Simulation summary

Within r2SCAN, the lanthanum silicide LaSi10 (space group P63/mmc, hexagonal) is found to have a width of hyperbolic range of 0.00 eV and a mean interband ε2 from 800 to 2500 nm of 53.